Simulation summary

| Formula | Symmetry | Case | Theory | Remark | Result |
|---|---|---|---|---|---|
| BaNiZnAs2 | I-4m2 | (100) surface, 4.1 Å film | vdW-DF | - | density of states within about 0.2 eV of the Fermi level 0.842 states/eV per atom |
| BaAgBi | No. 187 | neutral bismuth vacancy, cell size N_atoms = 24 | r²SCAN+SOC | - | density of states within about 0.4 eV of the Fermi level 0.309 states/eV per atom |
| (10-11)-oriented Cu5Al2 surface | No. 166 | thickness t = 11.5 Å | r²SCAN+rVV10 | doubtful: a label or description may not fit the structure that was computed | density of states within about 0.2 eV of the Fermi level 0.312 states/eV per atom |
| alpha-diniobium carbide | No. 62 | vanadium at the niobium position (site 2 of 2), 1 out of 16 | r2SCAN | - | substitution energy 0.38 eV |
| rhombohedral BiFeO3 | R3c | K substituting for Bi, 1 in 8 | WC | - | net spin moment of the cell 1.999 μB; largest spin moment on one atom 3.556 μB |
| CsMnTe2 | P-1 | Pb substituting for Mn, 1 in 8 | PBEsol | doubtful: the moment doesn't fit the electron count, so bands are partly filled on this k-mesh | net spin moment of the cell 4.333 μB; largest spin moment on one atom 3.649 μB |
| (311)-oriented fluorite-type platinum dialuminide surface | - | thickness t = 10.7 Å | HSE06 | - | work function 4.31 eV |
| RbMgAuTe2 | No. 67 | - | OFR2 | doubtful | hole mass (harmonic mean over directions) 0.683 m_e |
| Fe4Al3Ge | P4/mmm | Zn substituting for Al (site 2 of 2), 1 in 12 | MACE-MPA-0 (machine-learned potential) | - | substitution energy 1.27 eV |
| In3Se4 | No. 166 | - | optB86b-vdW | - | density of states within about 0.4 eV of the Fermi level 0.184 states/eV per atom |
| CaMg2Zn9 | C2/m | (100) surface, 12.7 Å film | HSE06 | - | calculated band gap 0.00 eV |
| Y6P3TeSe2 | No. 2 | bromine at the selenium position, 1 out of 6 | r²SCAN+SOC | - | density of states within about 0.4 eV of the Fermi level 0.336 states/eV per atom |
| V7Pt | No. 139 | - | PBEsol | - | density of states within about 0.4 eV of the Fermi level 0.890 states/eV per atom |
| (11-20)-oriented Au3AgZn4 surface | No. 166 | thickness t = 4.4 Å | PBEsol | - | work function 4.68 eV |
| CuBi2S4 | No. 12 | - | r2SCAN | - | lattice constant a 12.40 Å; lattice constant b 3.980 Å; lattice constant c 14.25 Å; density 6.361 g/cm³; mean distance to the nearest neighbour 2.481 Å; β of the conventional cell 115.1 ° |
| ScPt2In | P4/mmm | (110) surface, 21.9 Å film | SCAN+rVV10 | - | work function 4.44 eV |
| Sc3Ag3TeSe5 | P31m | - | PBEsol | - | hole mass (harmonic mean over directions) 0.229 m_e; shear modulus (Hill average) 24.00 GPa; Young's modulus (Hill average) 64.83 GPa; energy of mixing from ScAgTe2 and ScAgSe2 in the P-3m1 structure 5.372 meV/atom; Poisson's ratio (Hill average) 0.350; longitudinal speed of sound in a polycrystal 4.067 km/s |
| KBaHgBi | No. 216 | - | r2SCAN | - | hole mass (harmonic mean over directions) 0.410 m_e |
| Ni6AlTe2 | No. 8 | neutral nickel-on-tellurium antisite defect (5-fold site), cell size N_atoms = 36 | r2SCAN | - | density of states within about 0.4 eV of the Fermi level 0.739 states/eV per atom; spin polarisation near the Fermi level -5.15 %; net spin moment of the cell 1.731 μB; largest spin moment on one atom 1.151 μB |
| (11-20)-oriented SrAu2AgAl2 surface | No. 164 | thickness t = 8.8 Å | r2SCAN | - | work function 3.96 eV |
| (11-20)-oriented CuGe surface | No. 194 | thickness t = 11.3 Å | r2SCAN | - | mean distance to the nearest neighbour 2.452 Å; distance between the film's outermost nuclei 9.325 Å; shortest distance between two atoms 2.420 Å |
| HfCo2P2 | No. 164 | - | PET-OMat-S (machine-learned potential) | - | formation energy -0.90 eV/atom |
| (100)-oriented Ba3Al2Ge2 surface | No. 71 | thickness t = 8.6 Å | PBEsol | - | density of states within about 0.2 eV of the Fermi level 0.843 states/eV per atom |
| Rb2NaP | P63/mmc | - | PBEsol | - | shear modulus (Hill average) 9.38 GPa; Young's modulus (Hill average) 23.49 GPa; elastic constant C11 32.21 GPa; elastic constant C12 12.14 GPa; elastic constant C13 9.85 GPa |